First-principles data

PBEsol gives InAlAsN in No. 156 (remark: doubtful: the cell and its end members may not have kept one structure) an energy of mixing from InAlN2 and InAlAs2 in the P3m1 structure of 355.9 meV/atom.